DFT results

[transition-state theory on r²SCAN+rVV10] amorphous SiO2 with 4.1 OH/nm², bis(tert-butylimido)bis(dimethylamido)molybdenum adsorbed on a full inhibitor layer of acetic acid (bound by AcOH + OH* → C2H3O2* + H2O; 3.4 per nm²), less one molecule per cell,, 1.45 nm² supercell (remark: not checked against measurements; one patch of a glass that a learned potential made; the slab has a lower form; with estimated vibrations): Arrhenius Ea for molecular desorption at 250 °C = 0.84 eV, log₁₀ of the Arrhenius prefactor for desorption of the intact molecule, in s⁻¹, at 250 °C = 19.7, log10 of the rate coefficient for molecular desorption in s⁻¹ at 150 °C = 9.7, log10 of the rate coefficient for molecular desorption in s⁻¹ at 250 °C = 11.6, log10 of the rate coefficient for molecular desorption in s⁻¹ at 350 °C = 12.9